Simulation summary

| formula | system | functional | remark | result |
|---|---|---|---|---|
| F-covered AlN(0001) (3 F per 4 topmost Al) | surface Al atom (bonded to 3 N and F; 1.8 Å below the adsorbate-free surface's top heavy atom; one of 2 alike) beside reacted HBr (split into Br (on Al) and H (on F)), at a coverage of 1.00/nm² | PBEsol ΔSCF on r2SCAN+rVV10 geometries | its lab check passed, but had no case like this; the slab has an unscreened polarization field; the slab's own field lowers the top's lines by roughly 0.55 eV against the substrate's; other products may be lower | Al 2p3/2 core-level shift with respect to the substrate line 0.91 eV |
| bare non-crystalline Al₂O₃ | surface Al atom (bonded to 4 O; 2.2 Å below the adsorbate-free surface's top heavy atom) beside intact adsorbed pyridine, at a coverage of 0.90/nm² | r2SCAN ΔSCF on r2SCAN+rVV10 geometries | one small patch, and a learned potential made the glass; a bond of the surface opens | Al 2p3/2 core-level shift with respect to the substrate line 0.35 eV; ΔBE_initial(Al 2p3/2) vs. substrate peak 0.24 eV; final-state term of ΔEB(Al 2p3/2) relative to the substrate peak 0.11 eV |